First-principles data

According to r2SCAN+rVV10 with independent particles and HSE06's gap, MoCaBa$_2$O$_6$ [Fm$\bar{3}$m, No. 225] has an ion-clamped dielectric constant within the independent-particle approximation (IPA) of 4.61, an Abbe number of 18.9, a polarization anisotropy of the absorption onset of 0.00 eV, a theoretical maximum solar cell efficiency for a film 500 nm thick of 0.3 % and an absorption coefficient at 589 nm of 0.00 per μm.
At the r2SCAN level, HgSr$_2$Na$_2$ [I4/mmm, No. 139] shows a magnetic moment per atom of 0.0 Bohr magnetons per atom.
According to PBEsol, Li2WO4·H2O [P21] has a maximum thickness-shear electromechanical coupling coefficient k² of 12.5 %, a max. clamped-film piezoelectric constant e31,f of 0.37 C/m² and a max. harvester FoM e$_{31}$,f²/ε of 2.7 GPa.
According to r2SCAN+rVV10, Pt$_2$Te$_3$ [R$\bar{3}$m, No. 166] has a formation energy per atom of -0.4 eV per atom.
At the r2SCAN+rVV10 level, Bi$_4$Li$_2$Na$_2$K [I4/mmm, No. 139] shows a hyperbolic bandwidth of 2.31 eV, a metric chroma (C*) of 8, a perceptual lightness L* of 88, a color coordinate a* of -3, a b* component in CIE L*a*b* color space of 7 and a plasma energy (minimum over polarisation directions) of 0.88 eV.
According to r2SCAN+rVV10, BeTl$_2$Cl$_4$ [Pnma, No. 62] has a formation energy per atom of -1.5 eV per atom.
At the r2SCAN+rVV10 level, ZrSF$_2$ [C2/m, No. 12] shows a magnetic moment per atom of 0.0 Bohr magnetons per atom.
At the r2SCAN+rVV10 level, Hg$_2$AuSc$_3$N$_2$ [P$\bar{3}$m1, No. 164] shows a formation energy per atom of -1.2 eV per atom.